Ba2NbSnO6 in P4/mmm
functional: r2SCAN meta-GGA
ΔE$_f$: -2.8 eV atom⁻¹

HfZr3S8 in I-42m
functional: r2SCAN meta-GGA
ΔE$_f$: -1.6 eV atom⁻¹

monoclinic K$_2$Cr$_6$O$_{13}$ in No. 12
functional: PBE+U
ΔE$_f$: -2.0 eV atom⁻¹

tetragonal Sr$_2$BiVO$_6$ in No. 123
functional: r2SCAN+rVV10
remark: not the ground state; doubtful: it includes the strain energy of another functional's geometry
ΔE$_f$: -2.5 eV atom⁻¹

monoclinic Hf$_2$ZrTiN$_4$ in No. 10
functional: optB86b-vdW
remark: doubtful: it includes the strain energy of another functional's geometry
ΔE$_f$: -2.0 eV atom⁻¹

hexagonal AlHfN$_2$F in No. 187
functional: PET-MAD-S 1.6 (machine-learned potential)
ΔE$_f$: -1.8 eV atom⁻¹

monoclinic TaNbO$_5$ in No. 11
functional: DFT (PBE)
ΔE$_f$: -2.7 eV atom⁻¹

rhombohedral Cd$_6$Zn$_2$S$_3$Se$_5$ in No. 160
functional: PET-OMAD-S (machine-learned potential)
ΔE$_f$: -0.5 eV atom⁻¹

AlCoTeSe in P3m1
functional: DFT (PBEsol)
ΔE$_f$: -0.1 eV atom⁻¹

tetragonal ScInAl$_2$N$_4$ in No. 82
functional: PET-OMAD-S (machine-learned potential)
ΔE$_f$: -1.1 eV atom⁻¹

tetragonal BaCuTeF in No. 129
functional: DFT (PBEsol)
ΔE$_f$: -2.0 eV atom⁻¹

tetragonal La$_3$Sc$_3$Tl$_2$C$_2$ in No. 115
functional: DFT (PBEsol)
ΔE$_f$: -0.4 eV atom⁻¹

monoclinic Pd$_2$MnNiO$_4$ in No. 10
functional: optB88-vdW
remark: doubtful: it includes the strain energy of another functional's geometry
ΔE$_f$: -1.2 eV atom⁻¹

tetragonal Ge$_2$Zn$_3$As$_2$O$_2$ in No. 139
functional: DFT (PBEsol)
ΔE$_f$: -0.4 eV atom⁻¹

tetragonal MgCd$_2$Te$_3$ in No. 119
functional: rSCAN
remark: doubtful: it includes the strain energy of another functional's geometry
ΔE$_f$: -0.7 eV atom⁻¹

monoclinic TaNb$_2$P$_3$ in No. 8, Cm order with 42% unlike pairs
functional: DFT (PBE)
remark: doubtful: it includes the strain energy of another functional's geometry
ΔE$_f$: -1.0 eV atom⁻¹

monoclinic Ti$_4$Si$_3$Ge in No. 10
functional: PET-OMat-S (machine-learned potential)
ΔE$_f$: -0.5 eV atom⁻¹

monoclinic ZrSiC$_2$ in No. 6
functional: DFT (PBE)
ΔE$_f$: -0.1 eV atom⁻¹

monoclinic W$_3$NbS$_4$Te$_4$ in No. 6
functional: r2SCAN+D3(BJ)
ΔE$_f$: -0.5 eV atom⁻¹

monoclinic Lu$_2$AlGaO$_6$ in No. 8
functional: MACE-MPA-0 (machine-learned potential)
ΔE$_f$: -3.1 eV atom⁻¹

6H-silicon carbide in No. 186
functional: PBE+D3(BJ)
ΔE$_f$: -0.3 eV atom⁻¹
observed: formation enthalpy = -65.2 kJ/mol (6H, 298 K)

orthorhombic SnSi$_4$Ge$_5$ in No. 44
functional: SevenNet-0 (machine-learned potential)
ΔE$_f$: 0.0 eV atom⁻¹

rhombohedral PbZnSTe in No. 160
functional: DFT (PBEsol)
ΔE$_f$: -0.3 eV atom⁻¹

rhombohedral CoAg$_2$Al$_2$ in No. 166, spins ferromagnetic
functional: DFT-LDA
remark: doubtful: it includes the strain energy of another functional's geometry
ΔE$_f$: -0.1 eV atom⁻¹

tetragonal AgPdSn in No. 139
functional: r2SCAN meta-GGA
ΔE$_f$: -0.2 eV atom⁻¹

orthorhombic CrMnTe$_2$ in No. 44
functional: r2SCAN meta-GGA
remark: doubtful: it includes the strain energy of another functional's geometry
ΔE$_f$: -0.4 eV atom⁻¹

orthorhombic Cr$_2$Ni$_6$As$_3$ in No. 59
functional: DFT (PBE)
ΔE$_f$: -0.2 eV atom⁻¹

HfSi3O8 in C2
functional: DFT (PBE)
remark: doubtful: it includes the strain energy of another functional's geometry
ΔE$_f$: -2.9 eV atom⁻¹

rhombohedral B$_6$N$_5$Sb in No. 155
functional: DFT-LDA
remark: doubtful: it includes the strain energy of another functional's geometry
ΔE$_f$: -0.7 eV atom⁻¹

Mo3Zr2N5 in R-3m
functional: WC
remark: doubtful: it includes the strain energy of another functional's geometry
ΔE$_f$: -1.1 eV atom⁻¹

Au3Cu5O4 in C2
functional: SevenNet-l3i5 (machine-learned potential)
ΔE$_f$: -0.3 eV atom⁻¹

hexagonal TiV in No. 187
functional: PET-MAD-S 1.6 (machine-learned potential)
ΔE$_f$: 0.2 eV atom⁻¹